Simulation summary

| Compound | Symmetry | Method | Result |
|---|---|---|---|
| triclinic C₄H₇N₇O₄ | P-1 | r²SCAN+rVV10 | hole mass 15° off the a-axis 4.3 mₑ; hole mass along an axis tilted 23° from [1−10] 11 mₑ; effective hole mass along a direction tilted 4° from the normal to the a–b plane 31 mₑ |
| tetragonal MgRuIr₆ | P4/mmm | DFT-r2SCAN | lightness in the CIE L*a*b* color space 89; CIELAB a* (+ red, − green) 0.00; color parameter b* 1; C* 1 |
| orthorhombic TiVPd₄ | Pmmm | DFT-r2SCAN | mean Ti Bader volume 9.8 Å³; mean V Bader volume 10.5 Å³; mean Pd Bader volume 17.1 Å³ |
| orthorhombic EuReH₉ | Cmcm | DFT-r2SCAN | VB effective density of states at 300 K 8.1e+20 per cm³; valence-band separation E_v1 − E_v2 within the VBM spin channel 0.00 eV |
| tetragonal Cu₈Si | I4/mmm | DFT-r2SCAN | lightness in the CIE L*a*b* color space 86; CIELAB a* (+ red, − green) 5; color parameter b* 14; C* 15 |
| tetragonal Cr₂As | P4/nmm | DFT-r2SCAN | occupation n_3d per Cr atom 5.0; mean energy of the filled chromium 3d states measured from the Fermi level -2.26 eV; occupation n_4s per As atom 1.6; mean energy of the filled arsenic 4s states measured from the Fermi level -12.09 eV; occupation n_4p per As atom 4.0; mean energy of the filled arsenic 4p states measured from the Fermi level -4.31 eV |
| tetragonal Mo₂MnGaN | P4/mmm | DFT-r2SCAN | occupation n_4p per Ga atom 2.3; mean energy of the filled gallium 4p states measured from the Fermi level -3.46 eV; occupation n_2p per N atom 4.1; mean energy of the filled nitrogen 2p states measured from the Fermi level -6.76 eV |
| Ac3AuSiS7 | P63 | r²SCAN+rVV10 | average QTAIM charge of Au -0.01 e; average QTAIM charge of Ac 2.09 e; average QTAIM charge of Si 2.70 e; average QTAIM charge of S -1.28 e |
| tetragonal SrMg₂Al₂ | I4/mmm | DFT-r2SCAN | absolute value of eQV_zz/h at the magnesium nucleus 2.05 MHz; frequency of the uppermost Mg NQR line 0.615 MHz; electric field gradient V_zz at Al -0.98 ×10²¹ V/m²; (V_xx − V_yy)/V_zz at the Al site 0.00; absolute value of eQV_zz/h at the aluminum nucleus 3.46 MHz; frequency of the uppermost Al NQR line 1.04 MHz |
| monoclinic NaFe₂I₈ | C2/m | r²SCAN+U+rVV10 | enthalpy of formation -0.38 eV atom⁻¹ |
| monoclinic Ca₄Sn₅Ge₂ | P2/m | DFT-r2SCAN | volume per atom 27.2 A^3/atom |
| monoclinic MnTiTe₄ | P2/m | r²SCAN+rVV10 | electric field gradient V_zz at Mn 1.49 ×10²¹ V/m²; (V_xx − V_yy)/V_zz at the Mn site 0.45; absolute value of eQV_zz/h at the manganese nucleus 11.9 MHz; frequency of the uppermost Mn NQR line 3.45 MHz; electric field gradient V_zz at Ti 1.95 ×10²¹ V/m²; (V_xx − V_yy)/V_zz at the Ti site 0.90 |
| orthorhombic CH₃N₂ORb | Pbca | r²SCAN+rVV10 | energy above the ground-state hull 17 meV atom⁻¹; cohesion energy 4.24 eV atom⁻¹; ρ_calc 2.68 g/cm^3 |
| Pr3Ni6Si2 | Im-3m | DFT-r2SCAN | absorption cross section per particle volume (C_abs/V) for a small sphere immersed in water, 400 to 700 nm 16 μm²/μm³; absorption cross section per particle volume (C_abs/V) for a small sphere immersed in water, 700 to 1350 nm 3.1 μm²/μm³ |
| SrLa2Mn2O7 | I4/mmm | r²SCAN+U | reflectance at 450 nm 9 %; reflectance at 550 nm 7 %; reflectance at 633 nm 14 %; reflectance at 650 nm 15 % |
| monoclinic Y₂TiVO₆ | P2₁/c | r²SCAN+U | energy above the ground-state hull 0.0 meV atom⁻¹; ρ_calc 5.39 g/cm^3 |